{"formula": "As dangling bond (backed by two Ga and one In) with S in place of the As near the interface of Al2O3 on In0.5Ga0.5As(110)", "case": "0.6 Å into the In0.5Ga0.5As from interface 1, the upper (110) face of In0.5Ga0.5As against Al2O3", "xc": "r2SCAN meta-GGA", "remark": "one site in one model; one charge is only metastable; the carrier is trapped on other atoms nearby; the same calculation in HSE06 missed its lab check", "(+1/0) charge transition level above the VBM of In0.5Ga0.5As [eV]": -0.36}